Calculated properties

Rh2Co2Hg2AlGa [P-4m2]
functional: DFT (r2SCAN)
remark: doubtful: it includes the strain energy of another functional's geometry
energy of mixing from RhCoHgAl and RhCoHgGa in the F-43m structure: -1.258 meV/atom